{"compound": "regular silicon-silicon bond near the interface of SiO2 with (001) silicon (structural model 2)", "system": "1.9 Å into the Si from interface 1, total charge 0, reaction: Si-Si + HF → Si-F + H-Si", "method": "HSE06 hybrid DFT", "remark": "one path at one site in one model; an end point may not be fully relaxed; the path dips below its start; the reactants have a lower arrangement; not checked against measurements", "formation energy of the initial state from the neutral site and gas-phase HF [eV]": 0.11}